Computed values

DFT (PBEsol) run on Mo (molybdenum) (No. 229), Zn randomly substituted for Mo, 3.0 for every 100 atomic sites of the perfect crystal finished: shortest distance from Zn to the nearest Zn = 2.64 Å, shortest distance from Zn to the nearest Mo = 2.70 Å, shortest distance from Mo to the nearest Mo = 2.63 Å